DFT results

Ir₂EuP₂ (P3₂21); r²SCAN and PBEsol+U; largest longitudinal e: 0.87 C/m²; largest longitudinal d: 12.8 pC/N; largest shear d: 27.1 pC/N; size of hydrostatic d: 0.0 pC/N; largest longitudinal g: 30.7 mV m/N; largest thickness coupling k2: 1.0 %